{"formula": "rhombohedral CaLa₂SnO₆", "sg": "No. 148", "xc": "r2SCANh", "calculated direct band gap [eV]": 6.10, "calculated band gap including spin-orbit coupling [eV]": 5.76, "mass density [g/cm3]": 6.15, "energy relative to competing phases [meV/atom]": 33}
{"formula": "LaPrS3", "sg": "Pnma", "xc": "HSE06", "remark": "4f levels left out", "calculated direct band gap [eV]": 1.63}